First-principles data

Calculations on an O atom (bonded to 2 In, 1 Ga and 1 Zn; 3.50 Å from the defect) at an O vacancy holding one H (charge +1; as H on metal; the missing O was bonded to 2 In and 1 Ga; nearest metals Ga at 1.8 Å, In at 2.3 Å, In at 2.4 Å, Ga at 3.3 Å and Zn at 3.4 Å) in amorphous InGaZnO4 of low density (4.75 g/cm³) with HSE06 on r2SCAN geometries (remark: such values missed their lab check; a learned potential made the glass; the sign means little, as η is near 1) yield a nuclear quadrupole coupling constant C_Q of ¹⁷O of 3.84 MHz.
Calculations on chlorine at the asymmetric (10 -6 -4 1)/(8 -6 -2 -9) grain boundary with 70° misorientation in hexagonal close-packed ruthenium (lowest configuration found in the search, areal density 7.94 solute atoms/nm²) with r2SCAN + Landauer transport (remark: this method missed its lab check on pure metals' clean boundaries; the solute changed the boundary's structure; a lower structure may exist; without spin, though a magnetic state lies lower) yield an impurity-induced excess boundary resistance (resistance × area) of 0.568 fΩ m², an area-specific resistance of 1.33 fΩ m², a mean electron reflection probability for incidence from the (10 -6 -4 1) grain of 65.6 %, a mean electron reflection probability for incidence from the (8 -6 -2 -9) grain of 69.8 % and a ballistic Landauer conductance per unit area of 0.5098 ×10¹⁵ S/m².
With scalar-relativistic MP2, we obtain for an isolated pair of neutral Fe and Ge atoms (lowest electronic state found, spin-unrestricted) (remark: less sure, as one determinant describes the pair poorly; unlike r2SCAN's) a difference between the numbers of majority- and minority-spin electrons at 1.5 Å of 6 and a difference between the numbers of majority- and minority-spin electrons at 1.6 Å of 6.
With r2SCAN+rVV10, we obtain for anatase TiO2 with 1 Y for Ti and 1 Cl for O in 8 formula units (lowest arrangement found, stress-free, space group Cm, the ideal anatase cell's axes a ≤ b) (remark: this method missed its lab check; functionals give different space groups; the cell is polar, so this may be a frozen ferroelectric's response) an ω_soft (E ∥ a) of 30 cm⁻¹, a soft-mode frequency along the b axis of 142 cm⁻¹, a soft-mode frequency (E ∥ c) of 336 cm⁻¹, a fractional soft-mode contribution to ε_ion along a of 0.63, a relative weight of the soft mode in the phonon part of the permittivity (E ∥ b) of 0.16 and a fractional soft-mode contribution to ε_ion along c of 0.19.